Simulation summary

[r²SCAN+rVV10] C12H26Cl2N6O12Pd (P-1, #2): formation energy = -0.21 eV atom⁻¹
[DFT (r2SCAN)] Hf2NbVGe2 (Immm, #71): V–Ge nearest-neighbor distance = 2.66 Å, Nb–V nearest-neighbor distance = 2.67 Å, Hf–Ge nearest-neighbor distance = 2.75 Å